Calculated properties

Formula & Symmetry & Method & Largest persistent d-electron local moment in the paramagnet [μB] & Maximum short-time (τ = 0) d-shell moment [μB] \\
\hline
Mn4Co3Ni & P4/mmm & PBEsol+DMFT & 3.465 & 3.638 \\
PdV & Pm-3m & PBEsol+DMFT & 2.410 & 2.879 \\